gas-phase dissociative electron attachment e⁻ + Co(vtms)(CO)(NO) → Co(CO)(NO)⁻ + SiMe3(vinyl), vtms: vinyltrimethylsilane by r²SCAN-D4//ωB97X-D3(BJ) (remark: not checked against measurements) => thermochemical threshold at 0 K 0.43 eV
the gas-phase dissociative ionization e⁻ + Hf(NHtBu)(OMe)3 → Hf(NHtBu)(OMe)2 + OCH3⁺ (rearranged) + 2 e⁻ by B2GP-PLYP-D3(BJ)//ωB97X-D3(BJ) (remark: not checked against measurements) => thermochemical threshold at 0 K 12.39 eV
the gas-phase dissociative ionization e⁻ + Zn(SMe)2 → Zn(SMe) + SMe⁺ (rearranged) + 2 e⁻ by PBE0-D3(BJ)//ωB97X-D3(BJ) (remark: not checked against measurements) => thermochemical threshold at 0 K 11.21 eV
gas-phase dissociative ionization e⁻ + WCl4(OiPr)2 → WCl4(OiPr) + OiPr⁺ (rearranged) + 2 e⁻ by PBE0-D3(BJ)//ωB97X-D3(BJ) (remark: not checked against measurements) => thermochemical threshold at 0 K 8.58 eV
gas-phase dissociative electron attachment e⁻ + MnCp(CO)(PH3) → Mn(CO)(PH3)⁻ + Cp by B2GP-PLYP-D3(BJ)//ωB97X-D3(BJ) (remark: not checked against measurements; a ground state's spin is unsure; spin-contaminated) => thermochemical threshold at 0 K 3.36 eV
gas-phase dissociative electron attachment e⁻ + Pd(NH2)(hfac) → Pd(hfac) + NH2⁻, hfac: hexafluoroacetylacetonato by PBE0-D3(BJ)//ωB97X-D3(BJ) (remark: not checked against measurements) => thermochemical threshold at 0 K 1.49 eV
the gas-phase dissociative ionization e⁻ + Pt(CO)3(PMe3) → Pt(CO)2(PMe3)⁺ + CO + 2 e⁻ by ωB97M-V//ωB97X-D3(BJ) (remark: not checked against measurements) => thermochemical threshold at 0 K 7.64 eV
gas-phase dissociative ionization e⁻ + P(NMe2)2 → P(NMe2) + NMe2⁺ (rearranged) + 2 e⁻ by CCSD(T)//ωB97X-D3(BJ) (remark: not checked against measurements; spin-contaminated) => thermochemical threshold at 0 K 8.49 eV
gas-phase dissociative ionization e⁻ + La(NH2)(OEt)2 → La(OEt)2 + NH2⁺ + 2 e⁻ by CCSD(T)//ωB97X-D3(BJ) (remark: not checked against measurements) => thermochemical threshold at 0 K 14.94 eV
gas-phase dissociative ionization e⁻ + RuCpH(CO) → RuH(CO)⁺ + Cp + 2 e⁻ by CCSD(T)//ωB97X-D3(BJ) (remark: not checked against measurements; a large triples correction) => thermochemical threshold at 0 K 12.07 eV
the gas-phase dissociative electron attachment e⁻ + GaBr3(NHMe2) → GaBr2(NHMe2) + Br⁻ by CCSD(T)//ωB97X-D3(BJ) (remark: not checked against measurements) => thermochemical threshold at 0 K 0.66 eV
gas-phase dissociative ionization e⁻ + Hdmamp → (CH3)2NCHC(CH3)2OH + H⁺ + 2 e⁻, parent molecule: 1-dimethylamino-2-methyl-2-propanol by CCSD(T)//ωB97X-D3(BJ) => thermochemical threshold at 0 K 17.54 eV
gas-phase ion-pair formation e⁻ + Sc(OEt)3 → Sc(OEt)2⁺ + OEt⁻ + e⁻ by ωB97M-V//ωB97X-D3(BJ) (remark: not checked against measurements) => thermochemical threshold at 0 K 8.86 eV
formation of the SnCl$_2$(OSiH$_3$)⁺/Cl⁻ ion pair in electron collisions with free SnCl$_3$(OSiH$_3$) molecules by CCSD(T)//ωB97X-D3(BJ) (remark: not checked against measurements) => thermochemical threshold at 0 K 8.50 eV
gas-phase dissociative ionization e⁻ + HfCp(NMe2) → HfCp + NMe2⁺ (rearranged) + 2 e⁻ by CCSD(T)//ωB97X-D3(BJ) (remark: not checked against measurements; spin-contaminated) => thermochemical threshold at 0 K 9.55 eV
the gas-phase dissociative electron attachment e⁻ + ZnCl2(OMe2) → ZnCl(OMe2) + Cl⁻ by CCSD(T)//ωB97X-D3(BJ) (remark: not checked against measurements) => thermochemical threshold at 0 K 1.19 eV
the gas-phase dissociative ionization e⁻ + SbCl2(OSiMe3) → SbCl(OSiMe3)⁺ + Cl + 2 e⁻ by CCSD(T)//ωB97X-D3(BJ) (remark: not checked against measurements) => thermochemical threshold at 0 K 10.94 eV
the gas-phase dissociative ionization e⁻ + SiMe3(StBu) → SiMe3 + StBu⁺ (rearranged) + 2 e⁻ by CCSD(T)//ωB97X-D3(BJ) (remark: not checked against measurements) => thermochemical threshold at 0 K 10.33 eV
gas-phase dissociative ionization e⁻ + CuCp(OH2) → Cu(OH2)⁺ + Cp + 2 e⁻ by CCSD(T)//ωB97X-D3(BJ) (remark: not checked against measurements) => thermochemical threshold at 0 K 9.52 eV
gas-phase dissociative electron attachment e⁻ + GaCl2(iPr-amd) → GaCl(iPr-amd) + Cl⁻, iPr-amd: N,N'-diisopropylacetamidinato by PBE0-D3(BJ)//ωB97X-D3(BJ) (remark: not checked against measurements) => thermochemical threshold at 0 K 0.99 eV
the gas-phase dissociative ionization e⁻ + Co(CO)2(NO)(py) → Co(CO)(NO)(py)⁺ + CO + 2 e⁻, py: pyridine by ωB97M-V//ωB97X-D3(BJ) (remark: not checked against measurements; far from the other functionals; spin-contaminated) => thermochemical threshold at 0 K 7.22 eV
the gas-phase ion-pair formation e⁻ + PdCl2(cod) → PdCl(cod)⁺ + Cl⁻ + e⁻, cod: 1,5-cyclooctadiene by PBE0-D3(BJ)//ωB97X-D3(BJ) (remark: not checked against measurements) => thermochemical threshold at 0 K 6.38 eV
gas-phase dissociative ionization e⁻ + YCp2Br → YCp2⁺ + Br + 2 e⁻ by B2GP-PLYP-D3(BJ)//ωB97X-D3(BJ) (remark: not checked against measurements) => thermochemical threshold at 0 K 9.72 eV
the gas-phase dissociative ionization e⁻ + Ti(OMe)3(SMe) → Ti(OMe)3 + SMe⁺ (rearranged) + 2 e⁻ by r²SCAN-D4//ωB97X-D3(BJ) (remark: not checked against measurements) => thermochemical threshold at 0 K 11.04 eV
ion-pair channel of gas-phase WOCl$_4$(thf) under electron impact, e⁻ + WOCl$_4$(thf) → WOCl$_4$⁻ + C4H8O•⁺ + e⁻, thf: tetrahydrofuran by ωB97M-V//ωB97X-D3(BJ) (remark: not checked against measurements) => thermochemical threshold at 0 K 6.30 eV
gas-phase dissociative electron attachment e⁻ + YCl3(PMe3) → YCl2(PMe3)⁻ (as loosely held pieces) + Cl by PBE0-D3(BJ)//ωB97X-D3(BJ) (remark: not checked against measurements; a ground state's spin is unsure) => thermochemical threshold at 0 K 5.18 eV
gas-phase dissociative electron attachment e⁻ + HfCl3(hmds) → HfCl2(hmds)⁻ + Cl, hmds: bis(trimethylsilyl)amido by ωB97M-V//ωB97X-D3(BJ) (remark: not checked against measurements) => thermochemical threshold at 0 K 4.22 eV
gas-phase dissociative ionization e⁻ + VCpF → VCp + F⁺ + 2 e⁻ by B2GP-PLYP-D3(BJ)//ωB97X-D3(BJ) (remark: not checked against measurements) => thermochemical threshold at 0 K 24.00 eV
gas-phase ion-pair formation e⁻ + CoCp(NMe3) → CoCp⁻ + NMe3⁺ + e⁻ by B2GP-PLYP-D3(BJ)//ωB97X-D3(BJ) (remark: not checked against measurements; a structure keeps a stray imaginary mode) => thermochemical threshold at 0 K 8.44 eV
gas-phase ion-pair formation e⁻ + Te(NEt2)(OH) → Te(NEt2)⁺ + OH⁻ + e⁻ by B2GP-PLYP-D3(BJ)//ωB97X-D3(BJ) (remark: not checked against measurements; a ground state's spin is unsure) => thermochemical threshold at 0 K 8.16 eV
gas-phase ion-pair formation e⁻ + As(NMe2)2 → As(NMe2)⁻ + NMe2⁺ (rearranged) + e⁻ by ωB97M-V//ωB97X-D3(BJ) (remark: not checked against measurements) => thermochemical threshold at 0 K 7.25 eV
dissociative electron ionisation of an isolated Cr(CO)$_4$ molecule into Cr(CO)$_3$⁺, neutral CO and 2 outgoing electrons by CCSD(T)//ωB97X-D3(BJ) (remark: a large triples correction) => thermochemical threshold at 0 K 7.88 eV